orthorhombic Sc₅Re₂C₇ [Cmmm] / r2SCAN / total magnetic moment per atom 0.00 Bohr magnetons per atom
Fe6CoGe [R-3m] / r2SCAN / mass per unit volume 8.22 g/cm³ / formation energy with respect to competing phases 27 meV atom⁻¹ / DOS(EF) 0.46 per eV per atom